Simulation summary

Ru6CuIr2Co6 (space group Cm, No. 8) / HSE06 hybrid DFT (remark: not the ground state) / density of states within about 0.4 eV of the Fermi level: 0.533 states/eV per atom / spin polarisation near the Fermi level: -5.52 % / largest spin moment on one atom: 2.187 μB
MnFeCu2Te4 (space group P-42m, No. 111) / HSE06 hybrid DFT (remark: not the ground state) / density of states within about 0.4 eV of the Fermi level: 0.232 states/eV per atom / spin polarisation near the Fermi level: 91.39 % / largest spin moment on one atom: 4.134 μB
SrCaLa2In4 (space group R-3m, No. 166), gallium-on-indium substitution (Ga_In) (14-fold site), 1 in 16 / HSE06 hybrid DFT / density of states within about 0.4 eV of the Fermi level: 0.542 states/eV per atom
Ru2IrNiAl4 (space group R-3m, No. 166), neutral aluminum monovacancy (V_Al) (14-fold site), 32-atom cell / r2SCAN meta-GGA / density of states within about 0.4 eV of the Fermi level: 0.315 states/eV per atom
Ti2Rh9Cu (space group P4/mmm, No. 123) / SG4 / density of states within about 0.4 eV of the Fermi level: 0.969 states/eV per atom
Ba2Au4Zn3Ga (space group P-4m2, No. 115), neutral gold on the zinc site (Au_Zn) (5-fold site), 30-atom cell / r2SCAN+SOC / density of states within about 0.4 eV of the Fermi level: 0.422 states/eV per atom
Pd7In (space group Fm-3m, No. 225), lead-on-indium substitution (Pb_In), 1 in 4 / r2SCAN meta-GGA / density of states within about 0.4 eV of the Fermi level: 1.139 states/eV per atom
CaLa2Ru (space group C2/m, No. 12), neutral hydrogen at an interstitial site (H_i), 24-atom cell / r2SCAN meta-GGA / density of states within about 0.4 eV of the Fermi level: 0.744 states/eV per atom
Hf4Nb2C3N3 (space group P2/m) / HISS / density of states within about 0.4 eV of the Fermi level: 0.219 states/eV per atom
Mg3La4Y (space group P4/mmm), Sr substituting for La (13-fold site), 1 in 16 / DFT (PBEsol) / density of states within about 0.4 eV of the Fermi level: 1.190 states/eV per atom
RuO2 (space group Pa-3) / r2SCAN meta-GGA / density of states within about 0.4 eV of the Fermi level: 0.517 states/eV per atom
6R-tantalum(IV) sulfide (space group R3m, No. 160), cerium-on-tantalum substitution (Ce_Ta) (site 2 of 2), 1 in 8 / rev-vdW-DF2 / density of states within about 0.4 eV of the Fermi level: 0.576 states/eV per atom